ScSi2NbO8 (I-4); HSE06; calculated widest gap near the Fermi level: 4.491 eV; calculated gap between filled and empty levels: 4.491 eV
Be2Zn3SSe4 (I-4m2), Te_S center, 1 in 5; PBEsol; calculated widest gap near the Fermi level: 1.945 eV; calculated gap between filled and empty levels: 1.945 eV
W2Se3Te (P1), I_Se center (site 6 of 6), 1 in 12; HSE06+D3(BJ); calculated widest gap near the Fermi level: 1.004 eV; calculated gap between filled and empty levels: 0.000 eV
Cd2ZnSSe2 (Pm), neutral Cd vacancy (site 1 of 4), 48-atom cell; DD-r²SCANH (remark: doubtful: a hybrid seldom loses a moment, so this one has probably kept a false state from its start); calculated widest gap near the Fermi level: 1.473 eV; net spin moment of the cell: 0.000 μB; largest spin moment on one atom: 0.216 μB
Nb4Co5Sb5 (I-4); B3PW91; calculated widest gap near the Fermi level: 1.971 eV; calculated gap between filled and empty levels: 1.971 eV
ZnBi2MnO6 (R3); evGW0@r²SCAN; calculated widest gap near the Fermi level: 2.673 eV; calculated gap between filled and empty levels: 2.673 eV
Ca3C3Cl2 (Cmcm); HSE06 (remark: doubtful); calculated widest gap near the Fermi level: 2.021 eV
MgMoN2 (P63/mmc), Be substituting for Mg, 1 in 8; PBEsol; calculated widest gap near the Fermi level: 0.684 eV; calculated gap between filled and empty levels: 0.684 eV
Na2AgSbCl6 (R3); DD-r²SCANH; calculated widest gap near the Fermi level: 4.496 eV; calculated gap between filled and empty levels: 4.496 eV
RbCu2Br3 (Cmcm), Se substituting for Br (4-fold site), 1 in 12; B3LYP; calculated widest gap near the Fermi level: 1.815 eV; calculated gap between filled and empty levels: 1.441 eV; net spin moment of the cell: 1 μB; largest spin moment on one atom: 0.211 μB
LaTaN2O (P21/m); PBEsol; calculated widest gap near the Fermi level: 2.163 eV; calculated gap between filled and empty levels: 2.163 eV [experiment: LaTaN2O (perovskite): optical gap 2.0 eV (powder, from absorption onset wavelength, diffuse reflectance)]
K3Na2I5 (Immm), S_I center (next to 4 K and 2 Na), 1 in 15; r²SCAN; calculated widest gap near the Fermi level: 3.399 eV; calculated gap between filled and empty levels: 0.884 eV
SnSi7Ge8 (Pmm2); LDA; calculated widest gap near the Fermi level: 0.309 eV; calculated gap between filled and empty levels: 0.309 eV
Sr2AlBiO6 (I4/m), neutral V_O center (6-fold site), 30-atom cell; SG4; calculated widest gap near the Fermi level: 0.659 eV; calculated gap between filled and empty levels: 0.153 eV
CsRb3Cu2As2 (Pm), Sn substituting for As (9-fold site), 12.5% Sn; r²SCAN (remark: doubtful); calculated widest gap near the Fermi level: 0.634 eV
ScGaAlInN4 (Pm), Ti substituting for Sc, 1 in 4; r²SCAN; calculated widest gap near the Fermi level: 2.204 eV; calculated gap between filled and empty levels: 0.000 eV